First-principles data

L10 TiAl, substitutional Sn on the Ti site, 1 in 16 by r2SCAN → density of states within about 0.4 eV of the Fermi energy 0.742 states/eV per atom
γ-Nb5Si3, substitutional Rh on the Nb site (8-fold site), 1 in 20 by LDA → density of states within about 0.4 eV of the Fermi energy 0.734 states/eV per atom